Calculated properties

NbVMn2(110) surface (No. 123), 8.3 Å film / PBEsol (remark: doubtful) / average nearest-neighbor distance ⟨dNN⟩: 2.428 Å / film thickness (nucleus to nucleus): 6.539 Å / shortest interatomic distance: 2.379 Å
BaAuSbTe3(010) surface (No. 11), 6.7 Å film / r2SCAN / average nearest-neighbor distance ⟨dNN⟩: 2.849 Å / film thickness (nucleus to nucleus): 5.205 Å / shortest interatomic distance: 2.652 Å
CsLiZrF6(11-20) surface (No. 149), 5.5 Å film / HSE06 / average nearest-neighbor distance ⟨dNN⟩: 2.012 Å / film thickness (nucleus to nucleus): 6.759 Å / shortest interatomic distance: 1.846 Å
cubic V4GaSe8(001) surface, 10.0 Å film / r2SCAN / average nearest-neighbor distance ⟨dNN⟩: 2.417 Å / shortest interatomic distance: 2.334 Å
BaCaSi(100) surface (No. 62), 16.9 Å film / r2SCAN / average nearest-neighbor distance ⟨dNN⟩: 3.118 Å / film thickness (nucleus to nucleus): 15.96 Å / shortest interatomic distance: 2.854 Å
CoGe(100) surface (No. 62), 13.4 Å film / r2SCAN / average nearest-neighbor distance ⟨dNN⟩: 2.378 Å / film thickness (nucleus to nucleus): 13.08 Å / shortest interatomic distance: 2.339 Å
ilmenite-type ZnGeO3(10-11) surface (No. 148), 4.1 Å film / HSE06 / average nearest-neighbor distance ⟨dNN⟩: 1.876 Å / film thickness (nucleus to nucleus): 2.657 Å / shortest interatomic distance: 1.840 Å
AlSb(110) surface (No. 136), 13.3 Å film / HSE06 / average nearest-neighbor distance ⟨dNN⟩: 2.641 Å / film thickness (nucleus to nucleus): 10.96 Å / shortest interatomic distance: 2.605 Å
HfTiNi2Si2(11-20) surface (No. 160), 4.0 Å film / r2SCAN / average nearest-neighbor distance ⟨dNN⟩: 2.295 Å / film thickness (nucleus to nucleus): 1.958 Å / shortest interatomic distance: 2.204 Å
CoNiCu2(11-20) surface (No. 160), 7.4 Å film / PBEsol / average nearest-neighbor distance ⟨dNN⟩: 2.383 Å / film thickness (nucleus to nucleus): 6.155 Å / shortest interatomic distance: 2.298 Å
VIr5(100) surface (No. 65), 7.6 Å film / r2SCAN / average nearest-neighbor distance ⟨dNN⟩: 2.561 Å / film thickness (nucleus to nucleus): 5.583 Å / shortest interatomic distance: 2.515 Å
PbGeI4 (C2/m), sheet, 2 layers / r²SCAN+rVV10 / average nearest-neighbor distance ⟨dNN⟩: 3.060 Å / separation of the outermost nuclei along the surface normal: 10.71 Å / mean layer spacing: 7.002 Å
Sc6SbSe5 (C2/m), (010) surface, 5.8 Å film / r2SCAN / average nearest-neighbor distance ⟨dNN⟩: 2.667 Å / film thickness (nucleus to nucleus): 4.012 Å / shortest interatomic distance: 2.549 Å
Rh2Si(100) surface (No. 62), 5.4 Å film / r2SCAN / average nearest-neighbor distance ⟨dNN⟩: 2.434 Å / film thickness (nucleus to nucleus): 4.766 Å / shortest interatomic distance: 2.376 Å
CaPdMnGe2 (I-4m2), (100) surface, 4.1 Å film / r2SCAN / average nearest-neighbor distance ⟨dNN⟩: 2.589 Å / film thickness (nucleus to nucleus): 3.518 Å / shortest interatomic distance: 2.446 Å
SrMgZnGe2(100) surface (No. 119), 4.4 Å film / r2SCAN / average nearest-neighbor distance ⟨dNN⟩: 2.670 Å / film thickness (nucleus to nucleus): 3.441 Å / shortest interatomic distance: 2.499 Å
Cd3Zn2SSe4 (R3m), (11-20) surface, 4.1 Å film / HSE06 / average nearest-neighbor distance ⟨dNN⟩: 2.449 Å / film thickness (nucleus to nucleus): 2.737 Å / shortest interatomic distance: 2.380 Å
IrCoGe4(101) surface (No. 123), 10.0 Å film / r2SCAN / average nearest-neighbor distance ⟨dNN⟩: 2.440 Å / film thickness (nucleus to nucleus): 8.244 Å / shortest interatomic distance: 2.396 Å
Fe2CoNi3 (Cmmm), (100) surface, 5.2 Å film / r2SCAN / average nearest-neighbor distance ⟨dNN⟩: 2.447 Å / film thickness (nucleus to nucleus): 3.466 Å / shortest interatomic distance: 2.430 Å
Bi3Se4 (No. 166), 2D form, 2 layers / r²SCAN+D3(BJ) / average nearest-neighbor distance ⟨dNN⟩: 2.900 Å / separation of the outermost nuclei along the surface normal: 22.69 Å / mean layer spacing: 12.71 Å
MnBiO4(010) surface (No. 65), 10.1 Å film / r2SCAN / average nearest-neighbor distance ⟨dNN⟩: 1.949 Å / film thickness (nucleus to nucleus): 8.655 Å / shortest interatomic distance: 1.846 Å
TiV2Se6 (No. 12), 2D form, 1 layer / rVV10 / average nearest-neighbor distance ⟨dNN⟩: 2.518 Å / separation of the outermost nuclei along the surface normal: 3.197 Å / unit-cell parameter a: 3.456 Å / b lattice parameter: 18.00 Å
MgAg3Ga3, (10-11) slab, about 13 Å thick (on the ordered crystal's own axes), with Li for the outermost Ag / PBEsol / average nearest-neighbor distance ⟨dNN⟩: 2.657 Å / separation of the outermost nuclei along the surface normal: 10.09 Å / distance from a substituted site to the nearest host atom in the film: 2.616 Å
AuAg4Sn, (010) slab, about 9 Å thick (on the ordered crystal's own axes), with Sb for the outermost Sn / PBEsol / average nearest-neighbor distance ⟨dNN⟩: 2.784 Å / separation of the outermost nuclei along the surface normal: 7.815 Å / distance from a substituted site to the nearest host atom in the film: 2.852 Å
BaAuSn(11-20) surface (No. 194), 7.0 Å film / r2SCAN / average nearest-neighbor distance ⟨dNN⟩: 2.955 Å / film thickness (nucleus to nucleus): 4.980 Å / shortest interatomic distance: 2.668 Å
NbCoGe(11-20) surface (No. 186), 4.0 Å film / r2SCAN / average nearest-neighbor distance ⟨dNN⟩: 2.430 Å / film thickness (nucleus to nucleus): 2.725 Å / shortest interatomic distance: 2.410 Å
Cs2NbSeCl5(100) surface (No. 107), 10.9 Å film / HSE06 / average nearest-neighbor distance ⟨dNN⟩: 2.669 Å / film thickness (nucleus to nucleus): 10.81 Å / shortest interatomic distance: 2.310 Å
Ti2MnTe6 (No. 12), 2D form, 2 layers / r²SCAN+rVV10 / average nearest-neighbor distance ⟨dNN⟩: 2.732 Å / separation of the outermost nuclei along the surface normal: 10.15 Å / mean layer spacing: 6.642 Å
SrMg2Rh(001) surface (No. 63), 4.0 Å film / r2SCAN / average nearest-neighbor distance ⟨dNN⟩: 2.734 Å / film thickness (nucleus to nucleus): 2.965 Å / shortest interatomic distance: 2.652 Å
Co2Pt, (001) film, about 11 Å thick, with Rh for the outermost Co / PBEsol / average nearest-neighbor distance ⟨dNN⟩: 2.547 Å / separation of the outermost nuclei along the surface normal: 9.080 Å / distance from a substituted site to the nearest host atom in the film: 2.553 Å
Sc6Ag5Sn(001) surface (No. 71), 14.4 Å film / r2SCAN / average nearest-neighbor distance ⟨dNN⟩: 2.895 Å / film thickness (nucleus to nucleus): 12.26 Å / shortest interatomic distance: 2.819 Å
Ba2Rh2Zn(11-20) surface (No. 166), 4.4 Å film / r2SCAN / average nearest-neighbor distance ⟨dNN⟩: 2.565 Å / film thickness (nucleus to nucleus): 2.898 Å / shortest interatomic distance: 2.472 Å